DFT results

| compound | space group | case | functional | remark | result |
|---|---|---|---|---|---|
| (101)-oriented CsRu2As2 surface | I4/mmm | 11.6 Å thick film | r2SCAN | - | DOS near EF (about ±0.2 eV) 0.708 states/eV per atom |
| (110)-oriented ZrRhAu surface | I4mm | 12.1 Å thick film | HISS | - | workfunction 4.22 eV |
| bismuth diselenide (BiSe2) | C2/m | - | HSEsol+SOC | - | theoretical minimum direct band gap 0.870 eV |
| RuPtNi2Al4 | P4/mmm | neutral Ni vacancy (site 1 of 2), 32-atom cell, from the pure elements | PBEsol | - | defect formation enthalpy ΔHf 0.79 eV |
| Sr6RhSb2 | - | (10-10) film, approximately 8 Å thick, indexed in the ordered unit cell, with Na on the outermost Sr sites | HISS+SOC | - | DOS near EF (about ±0.2 eV) 0.270 states/eV per atom |
| Si4C | I41/amd | - | r2SCAN | - | unit-cell edge length a 3.522 Å; lattice parameter c 25.42 Å |
| (001)-oriented Pb2PdCl6 surface | P21/c | 8.1 Å thick film | HISS+SOC | - | theoretical minimum direct band gap 3.855 eV |
| BaHfSe3 | Cmcm | (001) surface, 5.2 Å film | HSE06 | - | surface energy per unit area 0.29 J m-2 |
| (100)-oriented MnFeHfSi2 surface | I-4m2 | 7.4 Å thick film | LDA | doubtful: it includes the strain energy of another functional's geometry | surface energy per unit area 2.77 J m-2 |
| Sc2Ni6B | Fm-3m | point defect Ga_{B}, 1 in every 4 substituted | LDA | doubtful: the average over energy may be far from the value at the Fermi level itself, and can even change the other way | DOS near EF (about ±0.4 eV) 0.505 states/eV per atom |
| Ca8Mg2Rh | C2/m | (001) surface, 13.4 Å film | r²SCAN+SOC | doubtful: it includes the strain energy of another functional's geometry | surface energy per unit area 0.53 J m-2 |
| NbMoSe3Te | Pmn21 | - | HSE06+D3(BJ) | - | theoretical energy band gap 0.00 eV |
| Sr2Ga3Al5 | C222 | Zn substituting for Al (site 2 of 4), 1 in 15 | r2SCAN | - | DOS near EF (about ±0.4 eV) 0.227 states/eV per atom |
| Ba2SrIn2As4 | P-1 | - | r2SCAN | - | theoretical largest gap near EF 0.485 eV; theoretical E_gap (HOMO-LUMO) 0.485 eV |
| ferroelectric lithium niobate | - | point defect Pt_{Li}, 1 in every 14 substituted | r2SCAN | - | unit-cell edge length a 5.162 Å; lattice parameter c 13.94 Å; average nearest-neighbor distance at the 6-coordinate dopant site 2.325 Å; ΔV/V (per-atom volumes) 1.367 % |
| Ti3Zn2Ga | P4/mmm | (101) surface, 8.1 Å film | r2SCAN | - | surface energy per unit area 2.12 J m-2 |
| IrPS3Se | C2/m | - | r²SCAN+D3(BJ) | doubtful | electron effective mass 0.78 m0 |
| LaFAt2 | R3m | sheet, thickness of 4 layers | r²SCAN+D3(BJ) | doubtful: the result may have an error that comes from the set-up or the analysis | valence band maximum below the vacuum level 5.97 eV |
| (100)-oriented CoTi2Ge2 surface | P4/mbm | 12.1 Å thick film | HSE06 | - | theoretical energy band gap 0.00 eV |
| Sc2MnRh3 | Cmmm | (010) surface, 13.1 Å film | HSEsol | - | net spin moment 0.81 μB per atom |
| Ti4GaC3 | P63/mmc | point defect N_{C} (site 2 of 2), 16.7% N doping | r2SCAN | - | DOS near EF (about ±0.4 eV) 0.306 states/eV per atom |
| Ti4Co | I4/m | (100) surface, 3.5 Å film | PBEsol | - | surface energy per unit area 2.26 J m-2 |
| TaNb2MoAs4 | P1 | - | r²SCAN+SOC | - | V/N 17.1 Å³/atom |
| PdGeS3 | C2/m | point defect Ga_{Ge}, 1 in every 6 substituted | rVV10 | - | substitutional energy -0.06 eV |
| RhPt2 | - | (001) film, about 12 Å thick, with Pd for the outermost Pt | LDA | - | DOS near EF (about ±0.2 eV) 1.816 states/eV per atom |
| (010)-oriented NbW surface | Cmmm | 4.5 Å thick film | SevenNet-0 (machine-learned potential) | - | surface energy per unit area 2.98 J m-2 |
| Zr4V3N7 | R3m | point defect S_{N} (site 7 of 7), 14.3% S doping | PBEsol | - | DOS near EF (about ±0.4 eV) 0.621 states/eV per atom; spin polarization ratio near the Fermi energy 5.48 %; net spin magnetic moment per cell 0.449 μ_B; highest spin moment of any atom 0.233 μ_B |
| MgNbOsGa | F-43m | - | LDA | - | electron effective mass 0.33 m0 |
| Ba2MgGa2As4 | C2/m | - | PBEsol | - | V/N 25.1 Å³/atom |
| AgCu2Sn4 | R-3m | (10-11) surface, 7.4 Å film | HSE06 | - | workfunction 4.20 eV |
| Mg4HfSnO8 | F-43m | point defect Sb_{Sn}, 1 in every 4 substituted | PET-OMat-S (machine-learned potential) | - | substitutional energy 0.80 eV |
| Zr4NiGe | I422 | - | HSEsol | - | theoretical energy band gap 0.00 eV |